r²SCAN predicts that Pd₂Cu₂Zn₇ (Imm2) has an average Pd Bader charge of -0.70 e, an average Cu Bader charge of -0.17 e and an average Zn Bader charge of 0.25 e.